Cs3MnCl7 in P4/mbm was studied in r2SCAN+U+rVV10, where its atomic volume equals 30.9 Å³ per atom. La4SnBi2Te in I-4m2 was studied in r2SCAN+rVV10, where its Te 5s orbital occupancy per atom equals 1.6, its occupied Te 5s band center relative to the Fermi level equals -11.65 eV, its Te 5p orbital occupancy per atom equals 4.4 and its occupied Te 5p band center relative to the Fermi level equals -3.40 eV. Within r2SCAN, wurtzite-derived zinc titanium nitride is found to have an electron effective mass of 1.10 mₑ. LaCuF6 in R-3 was studied in r2SCAN shifted to the HSE06 gap, where its energy at which direct absorption first reaches 1 per micrometre equals 4.28 eV, its calculated optical absorption onset relative to Eg equals 0.01 eV, its energy at which direct absorption first reaches 10 per micrometre equals 4.35 eV, its direct optical absorption coefficient α at λ = 589 nm equals 0.00 per μm and its photovoltaic efficiency limit of a 0.5 μm film from direct optical transitions equals 0.0 %. Within r2SCAN+rVV10, FrCaBiCl6 in P312 is found to have a nearest-neighbour bond length d(Bi–Cl) of 2.72 angstrom, a nearest-neighbour bond length d(Ca–Cl) of 2.73 angstrom and a nearest-neighbour bond length d(Fr–Cl) of 3.51 angstrom. AlAsS3 in C2/m was studied in r2SCAN+rVV10, where its E_f equals -0.67 eV per atom. Ba3Ag2Al4 in C2/m was studied in r2SCAN, where its B0 equals 36 GPa. Within r2SCAN, Zr3Sn in Pm-3m is found to have a Zr 4d orbital occupancy per atom of 3.1, an occupied Zr 4d band center relative to the Fermi level of -1.63 eV, a Sn 5s orbital occupancy per atom of 1.3, an occupied Sn 5s band center relative to the Fermi level of -8.23 eV, a Sn 5p orbital occupancy per atom of 3.1 and an occupied Sn 5p band center relative to the Fermi level of -3.06 eV. Within r2SCAN, Sc3NiPt2 in P4/mmm is found to have an E_f of -1.03 eV per atom. Within r2SCAN, VCo4Zn3 in I4/mmm is found to have an E_f of -0.04 eV per atom. C7H13BCl3NTi in P21 was studied in r2SCAN + spin-orbit coupling, where its Eg (r2SCAN+SOC) equals 2.01 eV. Ca8Rh4B in Fd-3m was studied in r2SCAN, where its atomic volume equals 24.4 Å³ per atom. Within r2SCAN+rVV10, Mg3(TeO3)2Br2 in C2/m is found to have an electron effective mass me* along the b direction of 0.45 mₑ, an effective electron mass at 6° to the ab-plane normal of 0.96 mₑ and an electron m* at 6° relative to the a axis of 1.5 mₑ. Within r2SCAN, RaMgSi in P4/nmm is found to have a wavelength of the reflectance dip of 420 nm and a reflectance at the dip of 46 %. Zr8Pt3Ag in P4/mmm was studied in r2SCAN, where its ε2^inter(3 eV) equals 14 and its ε2^inter(5 eV) equals 13. Within r2SCAN, RhVO4 (rhodium vanadate) in Cmmm is found to have a nearest-neighbour bond length d(V–O) of 1.87 angstrom and a nearest-neighbour bond length d(Rh–O) of 1.97 angstrom.